DFT results

We ran rev-vdW-DF2//r²SCAN+rVV10 on acetic acid adsorbed on amorphous Al2O3 with 7.2 OH per nm² (1.11 nm² cell) (remark: not checked against measurements; includes a surface proton's move; one patch of a glass that a learned potential made; the slab has a lower form) and found that its adsorption energy for molecular (undissociated) adsorption, negative if favorable is -1.32 eV.

We ran optB88-vdW//r²SCAN+rVV10 on tetrakis(tert-butoxo)hafnium adsorbed on a full inhibitor layer of butanal (bound by butanal → C4H7O* + ½ H2; 4.0 per nm²) on clean W(110) (1.48 nm² surface unit cell) (remark: not checked against measurements) and found that its adsorption energy for molecular (undissociated) adsorption, negative if favorable is -1.05 eV.